Calculated properties

crystal & space group & case & functional & largest orbital moment on one atom, in size [μB] \\
\hline
EuC2 & I4/mmm & +3% biaxial strain in the (001) plane & PBEsol+U+SOC & 0.026 \\